unsupported 6-cation-layer (001) slab cleaved from ferroelectric o-HfO2 (Pca21), polar axis c, with 2 HCl taken up on each face per 26 Å² cell, faces named by its polarization as cut by HSE06 on r2SCAN+rVV10 geometries (remark: not checked against measurements; the film left that phase as it relaxed, and what it became depends on the search; sensitive to the arrangement of H; the k-mesh can miss a band edge) → ionization potential of the positively poled surface 8.55 eV, ionisation energy I of the surface with negative bound charge 8.56 eV, electron affinity (positive polarization face) 3.53 eV, electron affinity E_vac − E_C on the side with negative bound polarization charge 3.55 eV, calculated bandgap energy (counting any surface states) 5.02 eV